DFT results

We ran PBEsol on tetragonal CaIr2SiGe [I4mm, #107] (-1% biaxial strain in the (100) plane) (remark: without LO-TO splitting) and found that its highest-frequency Γ mode without LO–TO splitting is 427 cm-1.
When tetragonal Be2PAt [I-42d, #122] is calculated with r²SCAN, the enthalpy of formation is -0.3 eV per atom.
When rhombohedral Be2Zn3Se4Te [R3m, #160] (-1% biaxial strain in the (11-20) plane) is calculated with SevenNet-0+D3(BJ) (machine-learned potential), the elastic strain energy is 1.437 meV atom⁻¹ and the half-trace of the in-plane stress tensor (compression negative) is -1.082 GPa.
We ran SevenNet-l3i5 (machine-learned potential) on α-Sr2CrO4 [I4/mmm, #139] and found that its lowest Γ-point phonon frequency excluding acoustic modes (imaginary reported as negative) is 104.3 cm-1.
When monoclinic CaP4 [P2_1/c, #14] is calculated with PBEsol, the enthalpy of formation is -0.5 eV per atom.
We ran LDA on smithsonite (ZnCO3) [R-3c] (-3% biaxial strain in the (11-20) plane) and found that its computed energy gap is 3.5 eV.
When Fe3Ge [Fm-3m] is calculated with PBEsol+DMFT, the largest long-lived d-shell local moment in the paramagnetic state is 2.402 Bohr magnetons and the max. d-shell μ_inst is 2.645 Bohr magnetons.
We ran PBEsol on tetragonal Sc3Ti3Ru2Al4 [I4/mmm, #139] (+6.75% shear strain between [100] and [001]) (remark: without LO-TO splitting) and found that its highest-frequency Γ mode without LO–TO splitting is 369 cm-1.
We ran HSE06 on tetragonal Hf3TiCN3 [I4mm, #107] (remark: doubtful: it includes the strain energy of another functional's geometry) and found that its enthalpy of formation is -1.6 eV per atom.
When tetragonal TaMnIr2 [I-4m2, #119] is calculated with HSE06 (remark: not the ground state), the bulk modulus K is 250 GPa.
We ran PBEsol on monoclinic Sr2CrNbO6 [C2/m, #12] (+2% uniaxial strain along [010]) (remark: not the ground state) and found that its volume is 12 Å3/atom.
When SrMgCdH6 [P312] is calculated with r²SCAN, the density ρ is 3.136 g/cc, the mean nearest-neighbour distance is 2.019 Å, the a-axis lattice constant is 5.220 Å, the lattice parameter c is 5.169 Å, the average distance from Mg to its 6 nearest neighbors is 1.960 Å and the average distance from Cd to its 6 nearest neighbors is 2.021 Å.
We ran PET-MAD-S 1.6 (machine-learned potential) on BaCaNb2B8 [Immm] and found that its enthalpy of formation is -0.4 eV per atom.
We ran r²SCAN on SrPd2Ge2 [I4/mmm] and found that its ρλ product along [001] is 12.36 10⁻¹⁶ Ω m².
We ran r²SCAN on tetragonal MgCdGe2As4 [I-4, #82] (+2% uniaxial strain along [100]) and found that its volume is 25 Å3/atom.
When LiCa2PO [P4/mmm] is calculated with r²SCAN, the volume is 17 Å3/atom.
We ran MACE-MPA-0 (machine-learned potential) on Sr2Bi2O7 [Imma] (+1% biaxial strain in the (010) plane, other dimensions held) (remark: without LO-TO splitting) and found that its highest-frequency Γ mode without LO–TO splitting is 619 cm-1.
When rhombohedral Ag2Zn3 [R-3m, #166] is calculated with r²SCAN, the volume is 15 Å3/atom.
When TiCu2Pd [P4/mmm] is calculated with PBEsol, the DOS within ~0.4 eV of EF is 1.316 states/eV per atom, the spin polarization near the Fermi level is 18.91 %, the maximum phonon frequency at Γ (simulation cell) is 240.1 cm-1 and the maximum spin magnetic moment on a single atom is 0.613 Bohr magnetons.
When RbC2N2Br [C2/m] (-2.25% biaxial strain in the (001) plane, other dimensions held) is calculated with PBEsol (remark: without LO-TO splitting), the highest-frequency Γ mode without LO–TO splitting is 2143 cm-1.
We ran AM05 on Al2Se5 [I4/m] (-1% uniaxial strain along [100]) and found that its computed direct band gap is 1.862 eV.
When trigonal PbCdSSe [P3m1, #156] is calculated with LDA, the computed energy gap is 1.1 eV.
We ran PBEsol on hexagonal TiCd2 [P6/mmm, #191] and found that its bulk modulus K is 95 GPa.
We ran r²SCAN on tetragonal Ca2YZn3 [P4/mmm, #123] and found that its basal-plane resistivity due to electron-phonon scattering at 300 K is 25.36 uOhm cm, its phonon-limited resistivity along the c axis at 300 K is 30.79 uOhm cm, its λe-ph is 0.490 and its electronic mean free path at T = 300 K is 5.238 nm.
When monoclinic Cd3PBrI2 [Pm, #6] (+1.5% uniaxial strain along [010]) is calculated with PBEsol, the computed energy gap is 1.3 eV.
When SnGe3C2 [P3m1] (+1.6% biaxial strain in the (0001) plane) is calculated with r2SCAN+D3(BJ), the DOS within ~0.2 eV of EF is 0.108 states/eV per atom.
When orthorhombic Rb2PdP2 [Cmcm, #63] is calculated with r²SCAN, the enthalpy of formation is -0.6 eV per atom.
When orthorhombic BaSrCaFeO5 [Imm2, #44] is calculated with HSE06, the total magnetic moment per atom is 0.4 μB per atom.
When CuAu-ordered GaAlAs2 [P-4m2] is calculated with r²SCAN, the a-axis lattice constant is 4.013 Å, the lattice parameter c is 5.667 Å, the density ρ is 4.486 g/cc, the mean nearest-neighbour distance is 2.455 Å and the shortest Ga–X distance (X any atom) is 2.459 Å.
We ran PBEsol on orthorhombic PtBiTe [Pmn2_1, #31] and found that its volume is 26 Å3/atom.
We ran PBEsol on alpha-gallium(III) oxide (-3.6% biaxial strain in the (10-10) plane) and found that its elastic strain energy is 30.14 meV atom⁻¹ and its half-trace of the in-plane stress tensor (compression negative) is -14.11 GPa.
When monoclinic Sb3GaS4Te2 [Cm, #8] (on the lattice of In3GaS4Te2) is calculated with r²SCAN (remark: without LO-TO splitting), the highest-frequency Γ mode without LO–TO splitting is 364 cm-1.